DFT results

When C₁₆H₂₄CoN₆O₁₂ (space group P1̄, no. 2) is calculated with r2SCAN+rVV10, the net magnetic moment is 0.05 μB per atom.
When elpasolite Rb₂NaBiF₆ is calculated with DFT (r2SCAN), the electron density of states mass is 6.8 m_e, the effective density of conduction states at 300 K is 4.5e+20 per cm³, the distance to the next conduction band is 0.28 eV, the hole mass is 6.5 m_e, the hole density of states mass is 17 m_e and the effective density of valence states at 300 K is 1.8e+21 per cm³.
We ran r2SCAN+rVV10 on Cs₃TbBi₂Te₆ (space group C2/m, no. 12) and found that its formation energy is -1.05 eV per atom.
When EuHCl (space group P4/nmm, no. 129) is calculated with DFT (r2SCAN), the shear modulus is 28.6 GPa, the Young's modulus is 70.9 GPa, the Poisson ratio is 0.24, the density is 5.61 g/cm³, the hydrostatic bulk modulus is 45.2 GPa and the universal anisotropy index is 0.28.
We ran r2SCAN+rVV10 on PdSbTe₄ (space group P2/m, no. 10) and found that its states at the Fermi level per eV per atom of its element (Pd 4d) is 0.34, its states at the Fermi level per eV per atom of its element (Sb 5s) is 0.14, its states at the Fermi level per eV per atom of its element (Sb 5p) is 0.19, its states at the Fermi level per eV per atom of its element (Te 5s) is 0.026 and its states at the Fermi level per eV per atom of its element (Te 5p) is 0.50.
When SrFe₂F₆ (space group C2/m, no. 12) is calculated with r2SCAN+U, the energy above hull is 41 meV/atom and the density is 3.91 g/cm³.
We ran DFT (r2SCAN) on RhIr2Sn4 (space group R-3m) and found that its elastic constant (C11) is 193 GPa, its elastic constant (C12) is 128 GPa, its elastic constant (C13) is 107 GPa, its elastic constant (C33) is 227 GPa, its elastic constant (C44) is 80.6 GPa and its elastic constant (C14) is 5.8 GPa.
When Zr₂TaNi (space group P4/mmm, no. 123) is calculated with DFT (r2SCAN), the plasma frequency is 3.80 eV, the rms Fermi velocity is 3.63 ×10⁵ m/s, the resistivity times mean free path is 13.8 ×10⁻¹⁶ Ω m², the lowest plasma frequency is 3.40 eV, the highest plasma frequency is 3.98 eV and the resistivity times mean free path along best axis is 12.6 ×10⁻¹⁶ Ω m².